## gaseous ZrCl3(OAc)⁺, doublet, cation of: (acetato)trichlorozirconium
ωB97X-D3(BJ) results
E<sub>ZPE</sub>: 1.502 eV

## gaseous WO2F2⁺, doublet, cation of: difluorodioxotungsten
ωB97X-D3(BJ) results
E<sub>ZPE</sub>: 0.269 eV
lowest vibrational frequency in the harmonic approximation: 185 cm^-1
max. harmonic vib. freq.: 1047 cm^-1

## gaseous Ru(allyl)2(cod)⁻, doublet, rearranged, anion of: bis(allyl)(1,5-cyclooctadiene)ruthenium
ωB97X-D3(BJ) results
remark: the ion is at best metastable
E<sub>ZPE</sub>: 8.825 eV

## gaseous RuOCl, name: chlorooxoruthenium
ωB97X-D3(BJ) results
remark: a ground state's spin is unsure
E<sub>ZPE</sub>: 0.098 eV

## gaseous Mg(allyl)2, name: bis(allyl)magnesium
ωB97X-D3(BJ) results
E<sub>ZPE</sub>: 3.751 eV

## gaseous Te(iPr)Cl⁻, doublet, anion of: chloro(isopropyl)tellurium
ωB97X-D3(BJ) results
E<sub>ZPE</sub>: 2.573 eV

## gaseous RuBr(CO)2, name: bromodicarbonylruthenium
ωB97X-D3(BJ) results
E<sub>ZPE</sub>: 0.480 eV
lowest vibrational frequency in the harmonic approximation: 42 cm^-1
max. harmonic vib. freq.: 2173 cm^-1

## gaseous InMeF2⁺, doublet, cation of: difluoro(methyl)indium
ωB97X-D3(BJ) results
E<sub>ZPE</sub>: 1.015 eV
lowest vibrational frequency in the harmonic approximation: 80 cm^-1
max. harmonic vib. freq.: 3246 cm^-1

## gaseous Pt(PMe3), name: (trimethylphosphine)platinum
ωB97X-D3(BJ) results
E<sub>ZPE</sub>: 3.148 eV

## gaseous Mo(allyl)2⁺, quartet, cation of: bis(allyl)molybdenum
ωB97X-D3(BJ) results
E<sub>ZPE</sub>: 3.823 eV

## gaseous AlH(OEt)⁺, singlet, cation of: ethoxohydridoaluminium
ωB97X-D3(BJ) results
E<sub>ZPE</sub>: 2.123 eV

## gaseous TaF5(thf)⁺, doublet, in loosely held pieces, cation of: pentafluoro(tetrahydrofuran)tantalum
ωB97X-D3(BJ) results
E<sub>ZPE</sub>: 3.450 eV